Calculated properties

formula & symmetry & case & expt. & theory & remark & energy of formation [eV per atom] \\
\hline
MgVPBr & P4/mmm, tetragonal & - & - & GGA-PBE & - & -0.32 \\
Ni$_4$AuCuSn$_2$ & R$\bar{3}$m, rhombohedral & - & - & PW91 & doubtful: it includes the strain energy of another functional's geometry & -0.09 \\
ordered Cd$_{0.5}$Zn$_{0.5}$Cl$_2$ & - & 2D sheet & - & GGA-PBE & - & -1.16 \\
TaNb5AsP5 & Cm & - & - & r²SCAN & doubtful: it includes the strain energy of another functional's geometry & -1.00 \\
Mg3HgS4 & P3m1 & - & - & r²SCAN & - & -1.29 \\
Li2CO3 & P63/mcm & - & Li2CO3 (C2/c): formation enthalpy -290.1 kcal/mol & GGA-PBE & - & -1.87 \\
AgFeCrF$_6$ & P4$_2$nm, tetragonal & - & - & PBE+U & - & -2.46 \\
HfTi$_2$Nb$_2$N$_5$ & R3m, rhombohedral & - & - & r²SCAN & - & -1.65 \\
CsTiSSe & Pmm2 & - & - & DFT-LDA & - & -1.07 \\
rock-salt InN & Fm-3m & - & InN (P63mc): formation enthalpy -4.1 kcal/mol (298.15 K) & WC & - & 0.14 \\
Ga3PAsSb & Cm & - & - & PBE+D4 & - & -0.25 \\
Hf$_3$SiO$_8$ & Immm, orthorhombic & - & - & MACE-MPA-0 (machine-learned potential) & - & -3.37 \\
SrAu$_2$As$_2$ & P4/nmm, tetragonal & - & - & revPBE & doubtful: it includes the strain energy of another functional's geometry & -0.47 \\
Ba2Zr2Ti3O12 & R-3 & - & - & AM05 & doubtful: it includes the strain energy of another functional's geometry & -3.22 \\
wurtzite beryllium telluride & - & - & - & GGA-PBE & - & -0.35 \\
CaAuGe & P$\bar{6}$2m, hexagonal & - & - & GGA-PBEsol & - & -0.63 \\
MgCdGe & I$\bar{4}$m2, tetragonal & - & - & SevenNet-0 (machine-learned potential) & doubtful: it relaxed to a cell whose proportions differ from the given one's by over 8% & 0.07 \\
In$_2$GaPAs$_2$ & Imm2, orthorhombic & - & - & PET-MAD-S 1.6 (machine-learned potential) & - & -0.38 \\
LuBiAl$_2$O$_6$ & P4/mmm, tetragonal & - & - & r²SCAN & - & -2.85 \\
Hf$_2$ZrSiO$_8$ & P$\bar{4}$m2, tetragonal & - & - & MACE-MPA-0 (machine-learned potential) & - & -3.13 \\
Y$_2$HfZrO$_7$ & Cm, monoclinic & - & - & GGA-PBE & doubtful: it includes the strain energy of another functional's geometry & -3.53 \\
Ti$_2$PdPtSi$_4$ & Pm, monoclinic & - & - & WC & doubtful: it includes the strain energy of another functional's geometry & -0.54 \\
Li$_6$NBr$_3$ & C2/m, monoclinic & - & - & DFT-LDA & - & -1.32 \\
NbSe2 & - & sheet & - & MACE-MPA-0 (machine-learned potential) & - & -0.86 \\
V2OTeI2 & Pmm2 & - & - & GGA-PBEsol & doubtful: it includes the strain energy of another functional's geometry & -0.93 \\
manganese(III) metaphosphate & Cc, monoclinic & - & - & PBE+U & - & -2.52 \\
In$_5$GaAs$_6$ & Cm, monoclinic & - & - & GGA-PBE & - & -0.25 \\
eta2-AlCu & C2/m, monoclinic & C2/m before relaxation & formation enthalpy -9.5 kcal/mol (298 K) & MACE-MPA-0 (machine-learned potential) & - & -0.21 \\
PbTi$_2$SnS$_6$ & P4/mmm, tetragonal & - & - & DFT-LDA & doubtful: it includes the strain energy of another functional's geometry & -0.86 \\
Pb$_2$HfZrO$_6$ & P4/mmm, tetragonal & - & - & GGA-PBE & doubtful: it includes the strain energy of another functional's geometry & -2.60 \\
Au$_4$OS & P$\bar{4}$3m, cubic & - & - & GGA-PBEsol & doubtful & 0.03 \\
TiRhCoAl & P4mm, tetragonal & - & - & rSCAN & doubtful: it includes the strain energy of another functional's geometry & -0.72 \\